DFT results

We ran DFT-PBE on a 2D sheet of ordered W0.5Mo0.5Te2 (+1.6% biaxial strain in its plane) and found that its lowest ω_opt(Γ) (< 0 if imaginary) is 69.31 cm^-1.